tetragonal LaCu2Ga2 (space group P4/nmm), in the SrCu2Ga2 lattice by PBEsol+U -> density of states N(E) averaged over approximately EF ± 0.2 eV 0.662 states/eV per atom
monoclinic strontium peroxide (SrO2) (space group C2/c) by PBEsol (remark: doubtful: the differences between the cells may be largely numerical noise or rounding) -> hole effective mass (harmonic mean over directions) 1.642 m_0